DFT-PBEsol predicts that the Hᵢ⁰ defect in HfVN₂ (P6̄m2) (32-atom cell) has a DOS near EF (about ±0.4 eV) of 0.573 states/eV per atom.